First-principles data

At the rev-vdW-DF2//r²SCAN+rVV10 level, CF3 on trimethylsilylated α-cristobalite SiO2(101) (2.4 OSiMe3 and 2.4 OH per nm²) (coverage 0.61 per nm², reacted: split into C2H3F2 (with CH3 from the surface, unbound) and F (on Si), 1 C-F bond opened) (remark: not checked against measurements; one of several forms of this termination; other products may be lower) shows a reaction energy for chemisorption from the gas, with reaction at the surface (negative = exothermic) of -2.17 eV.